Simulation summary

ωB97M-V//ωB97X-D3(BJ) predicts that the unimolecular decomposition of CF2ClCF2Cl(g) to CF2ClCFCl(g) and F(g) (parent molecule: 1,2-dichlorotetrafluoroethane) (remark: not checked against measurements) has a bond dissociation energy (BDE) at 0 K of 4.95 eV.
rev-vdW-DF2//r²SCAN+rVV10 gives the reaction Ni* + THF(g) → Ni(THF)* at a top Ni atom (originally bonded to 5 Cl) on NiCl2(10-14) slab (1.44 nm² cell) (remark: not checked against measurements) an energy change on ligand uptake of -0.92 eV.
rev-vdW-DF2 predicts that Mo(111) with adsorbed cyclo-C(CC)CHCH(O)CHCHCH has a Bader charge on the adsorbate (net) of -2.54 e, a Δφ on adsorption at 1.2 nm² per adsorbate of -0.16 eV and a highest harmonic vibrational frequency of the adsorbate of 3087 cm^-1.
LAK on r²SCAN geometries gives S-substituted InP (F-43m, 3.7% S occupancy on the P site, 7.3×10²⁰ cm⁻³) (periodic array of neutral dopants, at the undoped r2SCAN+rVV10 lattice, no spin-orbit coupling) (remark: not checked against measurements) a band velocity at E_F normalised to the undoped value after correction for band folding by the dopant array of 0.98, a retained spectral weight (unfolded band, Fermi surface) of 95 %, a projection of the band onto S atoms at the Fermi surface of 4.6 % and a host band weight on the substitution site before doping (at the Fermi surface) of 1.4 %.
transition-state theory on r²SCAN+rVV10 predicts that the reaction Ru(tmm)(CO)3 → C7H5O3Ru* + H* (by C-H scission; Ru(tmm)(CO)3 = tricarbonyl(trimethylenemethane)ruthenium) at a full inhibitor layer of trimethoxy(propyl)silane (bound by Si(nPr)(OMe)3 → SiC5H13O2* + CH2O* + ½ H2; 2.0 per nm²) on bare W(110) (1.48 nm² cell, gas at 10 Pa) (remark: not checked against measurements; an unconfirmed saddle; assumes that the H is carried off; the inhibitors move aside, over an unknown barrier; with estimated vibrations) has a common logarithm of the net per-site reaction rate in s⁻¹ at 150 °C, competition from other reactions ignored of -16.2, a common logarithm of the net per-site reaction rate in s⁻¹ at 250 °C, competition from other reactions ignored of -13.8 and a common logarithm of the net per-site reaction rate in s⁻¹ at 350 °C, competition from other reactions ignored of -12.0.
HSE06 on r²SCAN geometries gives an O atom (bonded to 1 Ga and 2 Zn; 3.45 Å from the defect) at an O vacancy holding two H (charge +2; as one H on metal and a hydroxyl; the missing O was bonded to 2 In and 1 Ga; nearest metals Ga at 1.7 Å, In at 2.0 Å, In at 2.3 Å, In at 3.6 Å and Zn at 4.6 Å) in low-density non-crystalline InGaZnO4 (mass density 4.75 g/cm³) (remark: such values missed their lab check; a learned potential made the glass) a nuclear quadrupole coupling constant C_Q of ¹⁷O of 5.65 MHz.
LC-ωPBE-D3(BJ)/SMD//B3LYP-D4 gives Ta-O bond breaking by NH3(aq) in Ta2O5 modeled as a TaO(OH)2-OTaO(OH)2 cluster (3 further explicit waters, etchant at 1 mol/L, a path on which the metal first binds the new group) (remark: this method missed its lab check; the metal has fewer neighbors than in many solids, so may react far more easily than its film; the metal may hold too few waters; ωB97M-V's barriers on metals are below measured ones; forms with a further bridge, which can be much lower, were left out) a Gibbs energy of activation at 25 °C taken as the largest increase from the reactants or any preceding minimum of 71.9 kJ/mol and a log10 of the Eyring rate constant per bond (s⁻¹) at 25 °C and 1 M etchant of 0.2.
TASK on r²SCAN+rVV10 geometries gives a short-circuited TiN(111)/AlN(0001)/TiN(111) capacitor with a wurtzite film and Ti-terminated electrodes (10 cation planes thick, rock-salt TiN strained to fit the film, abrupt single-domain model) (remark: the same calculation in HSE06 missed its lab check; sensitive to spin) an electron barrier Φ_e at the interface with negative bound polarization charge of 2.71 eV, an electron barrier height for polarization directed toward the interface of 3.29 eV, an E_F − E_V at the interface that the polarisation points away from of 3.31 eV and a hole Schottky barrier height with polarization pointing toward the interface of 2.73 eV.
optB86b-vdW on r²SCAN geometries predicts that vacancy-mediated Mo diffusion in Zr in P6_3/mmc (on Zr's site, paired with a vacancy of Zr) (remark: the same calculation in r2SCAN missed its lab check on differences between solutes; a lower path may be missing) has an E_a for diffusion, equilibrium c_v of 2.59 eV and a Q at fixed vacancy concentration of 0.42 eV.
HSE06 hybrid DFT gives an interstitial H2 in amorphous InGaZnO_x (In:Ga:Zn = 2:2:1) (mean over sites beside voids) (remark: a learned potential made the glass; not checked against measurements) a lowest barrier for an elementary H2 migration step at charge 0 of 0.71 eV and a lowest activation energy E_a for single-step conversion of H2 to an M–H/OH pair at net charge 0 of 0.70 eV.
r²SCAN (VASP) gives Sb on Si's site at the double Shockley stacking fault (6,2) on (0001) in SiC in P63mc (4H polytype, Zhdanov numbers counted towards the Si face, charge +1) a net atomic charge of Sb from Bader analysis, site nearest the fault plane of 1.7 e, a minimum Sb–C separation for the site nearest the fault plane of 2.060 Å, an off-center displacement of Sb at the site closest to the fault plane of 0.00 Å, an antimony Bader net charge away from the fault (bulk-like site) of 1.7 e, a shortest nearest-neighbour distance d(Sb–C) at a site remote from the fault of 2.062 Å and an off-center displacement of Sb far from the fault of 0.00 Å.
RPBE//rev-vdW-DF2 predicts that the reaction Al(CH3)2Cl* → Al(CH3)Cl* + CH3* on Al/Co-terminated CoAl(110) precovered with 1.9 (EtCp) per nm² (1.6 nm² cell) (remark: the program warned about an electronic state; it may split as it lands) has an E_TS − E_IS, with the adsorbed reactant as initial state of 0.62 eV.